Calculated properties

crystal & symmetry & functional & result \\
\hline
Cs2PdPo2 & Immm & r2SCAN+rVV10 shifted to the HSE06 gap & calculated excess of the optical onset over the energy gap 0.94 eV; direct-transition absorption onset at α = 10 × 10⁴ cm⁻¹ 1.89 eV; maximum theoretical PV efficiency for a 0.5-micrometer-thick absorber (direct absorption only) 9.8 % \\
AtOU & P4/nmm & r2SCAN+rVV10 shifted to the HSE06 gap & calculated excess of the optical onset over the energy gap 0.22 eV; direct-transition absorption onset at α = 10 × 10⁴ cm⁻¹ 1.76 eV; optical absorption coefficient for vertical transitions at a wavelength of 589 nm 15 per μm; maximum theoretical PV efficiency for a 0.5-micrometer-thick absorber (direct absorption only) 24.9 % \\
In2KO2Rb & Cm & r2SCAN shifted to the HSE06 gap & calculated excess of the optical onset over the energy gap 0.76 eV; direct-transition absorption onset at α = 10 × 10⁴ cm⁻¹ 2.39 eV; optical absorption coefficient for vertical transitions at a wavelength of 589 nm 1.3 per μm; maximum theoretical PV efficiency for a 0.5-micrometer-thick absorber (direct absorption only) 12.5 % \\
Cs3Ba2UTe6 & C2/m & r2SCAN+rVV10 shifted to the HSE06 gap & calculated excess of the optical onset over the energy gap 0.08 eV; direct-transition absorption onset at α = 10 × 10⁴ cm⁻¹ 1.79 eV; optical absorption coefficient for vertical transitions at a wavelength of 589 nm 8.7 per μm; maximum theoretical PV efficiency for a 0.5-micrometer-thick absorber (direct absorption only) 29.7 % \\
SrZnCmRuO6 & Pc & r2SCAN shifted to the HSE06 gap & calculated excess of the optical onset over the energy gap 0.09 eV; direct-transition absorption onset at α = 10 × 10⁴ cm⁻¹ 2.89 eV; optical absorption coefficient for vertical transitions at a wavelength of 589 nm 0.00 per μm; maximum theoretical PV efficiency for a 0.5-micrometer-thick absorber (direct absorption only) 9.1 % \\
BiCsMgTe3 & P21/m & r2SCAN shifted to the HSE06 gap+SOC & calculated excess of the optical onset over the energy gap 0.16 eV; direct-transition absorption onset at α = 10 × 10⁴ cm⁻¹ 1.64 eV; optical absorption coefficient for vertical transitions at a wavelength of 589 nm 15 per μm; maximum theoretical PV efficiency for a 0.5-micrometer-thick absorber (direct absorption only) 28.3 % \\
K2NpS6Tl3 & C2/m & r2SCAN shifted to the HSE06 gap+SOC & calculated excess of the optical onset over the energy gap 0.07 eV; direct-transition absorption onset at α = 10 × 10⁴ cm⁻¹ 1.80 eV; optical absorption coefficient for vertical transitions at a wavelength of 589 nm 10 per μm; maximum theoretical PV efficiency for a 0.5-micrometer-thick absorber (direct absorption only) 29.0 % \\
Br2O2U & Pnma & r2SCAN shifted to the HSE06 gap+SOC & calculated excess of the optical onset over the energy gap 0.00 eV; direct-transition absorption onset at α = 10 × 10⁴ cm⁻¹ 2.38 eV; optical absorption coefficient for vertical transitions at a wavelength of 589 nm 0.00 per μm; maximum theoretical PV efficiency for a 0.5-micrometer-thick absorber (direct absorption only) 16.4 % \\